With r2SCAN, against HSE06's band edges, we obtain for C on N's site in Ca2PN3 (Cmce) a donor ionisation energy (EC − ED) of 3.25 eV, a distance of the deepest charge transition level from the closer band edge of 1.09 eV and a dopant acceptor ionization energy EA − EV of 1.09 eV. Calculations on a Si_i center in orthorhombic Cd2GeAs4 (No. 62) with r2SCAN, against HSE06's band edges yield a donor ionisation energy (EC − ED) of 0.65 eV and a distance of the deepest charge transition level from the closer band edge of 0.01 eV. With r2SCAN, against HSE06's band edges, we obtain for interstitial Fe in Cu2BeSnSe4 (I-4) a donor ionisation energy (EC − ED) of 0.05 eV, an acceptor ionisation energy (EA − EV) of 1.14 eV and a distance of the deepest charge transition level from the closer band edge of 0.35 eV. Calculations on a F_O center in cubic SrTiO3 (No. 221) with a hydrogen-like model (on r2SCAN's band mass) (remark: a hydrogen-like estimate) yield a donor ionisation energy (EC − ED) of 0.00 eV and a distance of the deepest charge transition level from the closer band edge of 0.00 eV. With a hydrogen-like model (on r2SCAN's band mass), we obtain for a H_i center in rhombohedral ordered In1.5Al0.5O3 (No. 148) (remark: a hydrogen-like estimate) a donor ionisation energy (EC − ED) of 0.03 eV and a distance of the deepest charge transition level from the closer band edge of 0.03 eV. Calculations on a Pt_Bi center in cubic Bi3Al5O12 (No. 230) with r2SCAN, against HSE06's band edges yield a donor ionisation energy (EC − ED) of 3.53 eV, an acceptor ionisation energy (EA − EV) of 1.05 eV and a distance of the deepest charge transition level from the closer band edge of 1.41 eV. With r2SCAN, against HSE06's band edges, we obtain for a Si_P center in tetragonal ordered MgSn0.5Ge0.5P2 (No. 82) a donor ionisation energy (EC − ED) of 1.95 eV, a distance of the deepest charge transition level from the closer band edge of 1.03 eV, an acceptor ionisation energy (EA − EV) of 1.03 eV, a classical energy barrier to non-radiative capture at the defect of 1.08 eV and a photon energy at the acceptor emission maximum of 1.01 eV. With r2SCAN, against HSE06's band edges, we obtain for Co on Si's site in 8H-SiC (P63mc) a donor ionisation energy (EC − ED) of 1.30 eV, an acceptor ionisation energy (EA − EV) of 1.79 eV and a distance of the deepest charge transition level from the closer band edge of 1.30 eV. With r2SCAN, against HSE06's band edges, we obtain for a Zn_i center in triclinic Ag3Cu3P2S8 (No. 1) a donor ionisation energy (EC − ED) of 1.22 eV, an acceptor ionisation energy (EA − EV) of 1.46 eV and a distance of the deepest charge transition level from the closer band edge of 1.11 eV. With r2SCAN+rVV10, against HSE06's band edges, we obtain for a P_Se center in orthorhombic C2N2Se (No. 64) a donor ionisation energy (EC − ED) of 4.75 eV, an acceptor ionisation energy (EA − EV) of 2.54 eV, a distance of the deepest charge transition level from the closer band edge of 2.29 eV, a peak emission energy Eem of the defect of 2.23 eV and a classical energy barrier to non-radiative capture at the defect of 3.97 eV. Calculations on Ru on V's site in Mg3V2O8 (Cmce) with r2SCAN, against HSE06's band edges yield a donor ionisation energy (EC − ED) of 2.27 eV, an acceptor ionisation energy (EA − EV) of 3.80 eV, a distance of the deepest charge transition level from the closer band edge of 2.27 eV, a peak emission energy Eem of the defect of 1.81 eV and a classical energy barrier to non-radiative capture at the defect of 0.93 eV. Calculations on Zn on Al's site in HgAl2Te4 (I-4) with r2SCAN+rVV10, against HSE06's band edges yield a donor ionisation energy (EC − ED) of 1.73 eV, an acceptor ionisation energy (EA − EV) of 0.38 eV, a distance of the deepest charge transition level from the closer band edge of 0.38 eV, a peak emission energy Eem of the defect of 1.27 eV and a classical energy barrier to non-radiative capture at the defect of 1.28 eV. Calculations on a Na_i center in monoclinic CuHg2InSe4 (No. 8) with a hydrogen-like model (on r2SCAN+rVV10's band mass) (remark: a hydrogen-like estimate) yield a donor ionisation energy (EC − ED) of 0.01 eV and a distance of the deepest charge transition level from the closer band edge of 0.01 eV. Calculations on P on S's site in Mg3CdS4 (P-43m) with r2SCAN, against HSE06's band edges yield a donor ionisation energy (EC − ED) of 2.79 eV, a distance of the deepest charge transition level from the closer band edge of 1.73 eV, an acceptor ionisation energy (EA − EV) of 1.73 eV, a classical energy barrier to non-radiative capture at the defect of 0.98 eV and a photon energy at the acceptor emission maximum of 1.48 eV. With r2SCAN+rVV10, against HSE06's band edges, we obtain for a Mg_Al center in tetragonal AgMg2AlTe4 (No. 121) a donor ionisation energy (EC − ED) of 2.50 eV, an acceptor ionisation energy (EA − EV) of 0.18 eV and a distance of the deepest charge transition level from the closer band edge of 0.18 eV. With r2SCAN, against HSE06's band edges, we obtain for a S_i center in tetragonal ordered CdGe0.5Si0.5P2 (No. 82) a donor ionisation energy (EC − ED) of 1.81 eV and a distance of the deepest charge transition level from the closer band edge of 0.28 eV. With r2SCAN+rVV10, against HSE06's band edges, we obtain for an As_Ge center in orthorhombic GeSe2 (No. 43) a donor ionisation energy (EC − ED) of 1.52 eV, an acceptor ionisation energy (EA − EV) of 1.32 eV and a distance of the deepest charge transition level from the closer band edge of 1.16 eV. With r2SCAN, against HSE06's band edges, we obtain for a H_i center in alpha-SrTa2O6 a donor ionisation energy (EC − ED) of 0.50 eV, an acceptor ionisation energy (EA − EV) of 4.32 eV, a distance of the deepest charge transition level from the closer band edge of 0.50 eV and a formation energy of H_i⁺ at the VBM relative to H2 gas of -2.76 eV. With r2SCAN, against HSE06's band edges, we obtain for a Rh_Ge center in zinc blende Ge0.5Si0.5 (No. 216) a donor ionisation energy (EC − ED) of 0.83 eV, an acceptor ionisation energy (EA − EV) of 0.55 eV and a distance of the deepest charge transition level from the closer band edge of 0.55 eV. With a hydrogen-like model (on r2SCAN+rVV10's band mass), we obtain for a Cd_i center in tetragonal Hg4BeSe5 (No. 82) (remark: a hydrogen-like estimate) a donor ionisation energy (EC − ED) of 0.00 eV and a distance of the deepest charge transition level from the closer band edge of 0.01 eV. With a hydrogen-like model (on r2SCAN's band mass), we obtain for an As_i center in tetragonal InS (No. 139) (remark: a hydrogen-like estimate) a donor ionisation energy (EC − ED) of 0.00 eV. With r2SCAN+rVV10, against HSE06's band edges, we obtain for a Cl_i center in tetragonal Cu2MgSnTe4 (No. 121) a donor ionisation energy (EC − ED) of 0.53 eV, an acceptor ionisation energy (EA − EV) of 0.40 eV and a distance of the deepest charge transition level from the closer band edge of 0.40 eV. With a hydrogen-like model (on r2SCAN+rVV10's band mass), we obtain for interstitial Na in MgHg4Se5 (I-4m2) (remark: a hydrogen-like estimate) a donor ionisation energy (EC − ED) of 0.00 eV and a distance of the deepest charge transition level from the closer band edge of 0.00 eV. Calculations on a Br_Se center in rhombohedral Sb2Se2S (No. 166) with a hydrogen-like model (on r2SCAN+rVV10's band mass) (remark: a hydrogen-like estimate) yield a donor ionisation energy (EC − ED) of 0.00 eV and a distance of the deepest charge transition level from the closer band edge of 0.00 eV. Calculations on an As_Hf center in orthorhombic HfTaN3 (No. 62) with r2SCAN, against HSE06's band edges yield a donor ionisation energy (EC − ED) of 0.18 eV, an acceptor ionisation energy (EA − EV) of 0.34 eV and a distance of the deepest charge transition level from the closer band edge of 0.18 eV. With r2SCAN, against HSE06's band edges, we obtain for Pd on Al's site in BaAlBO4 (Cm) a donor ionisation energy (EC − ED) of 4.54 eV, an acceptor ionisation energy (EA − EV) of 2.49 eV and a distance of the deepest charge transition level from the closer band edge of 2.83 eV. With a hydrogen-like model (on r2SCAN+rVV10's band mass), we obtain for interstitial K in wurtzite InAs (P63mc) (remark: a hydrogen-like estimate) a donor ionisation energy (EC − ED) of 0.00 eV and a distance of the deepest charge transition level from the closer band edge of 0.00 eV. Calculations on a Co_i center in rhombohedral La3SnO6 (No. 148) with r2SCAN, against HSE06's band edges yield a donor ionisation energy (EC − ED) of 1.55 eV, an acceptor ionisation energy (EA − EV) of 2.12 eV and a distance of the deepest charge transition level from the closer band edge of 1.55 eV. Calculations on interstitial C in In2Si2O7 (C2/m) with r2SCAN, against HSE06's band edges yield a donor ionisation energy (EC − ED) of 1.78 eV, an acceptor ionisation energy (EA − EV) of 4.16 eV and a distance of the deepest charge transition level from the closer band edge of 1.78 eV. Calculations on a Ni_i center in monoclinic Ba2Bi2O5 (No. 14) with r2SCAN, against HSE06's band edges yield a donor ionisation energy (EC − ED) of 0.78 eV and a distance of the deepest charge transition level from the closer band edge of 1.36 eV. Calculations on a Rh_Ti center in tetragonal Sr4Ti3O10 (No. 139) with r2SCAN, against HSE06's band edges yield a donor ionisation energy (EC − ED) of 2.06 eV, an acceptor ionisation energy (EA − EV) of 1.56 eV and a distance of the deepest charge transition level from the closer band edge of 1.56 eV. With r2SCAN, against HSE06's band edges, we obtain for a Cu_In center in tetragonal ZnIn2GeN4 (No. 121) a donor ionisation energy (EC − ED) of 0.91 eV, an acceptor ionisation energy (EA − EV) of 1.30 eV and a distance of the deepest charge transition level from the closer band edge of 0.62 eV.